DFT results

r²SCAN+rVV10 run on amorphous Al₂₈.₂B₆.₇Si₄.₃O₆₀.₉ (remark: a learned potential made the glass) finished: density = 2.876 g/cc, E = 124 GPa, mean cation coordination number = 4.24, bond length (mean) = 1.736 Å, formation energy per atom = -3.05 eV/atom
r²SCAN+rVV10 run on amorphous Ge44Sb21S23Se12 (remark: a learned potential made the glass) finished: density = 4.743 g/cc, E = 39.7 GPa, average CN = 3.13, bond length (mean) = 2.512 Å, formation energy per atom = -0.0460 eV/atom